Simulation summary

crystal  space group  method  result
orthorhombic In5N2PSb2  Imm2  hybrid DFT (HSE06)  density of states within about 0.4 eV of the Fermi energy 0.069 states/eV per atom
CrSe2  Pa-3  LDA+SOC  density of states within about 0.4 eV of the Fermi energy 0.564 states/eV per atom; highest spin magnetic moment among all atomic sites 2.466 μB; maximum on-site orbital magnetic moment (absolute value) 0.005 μB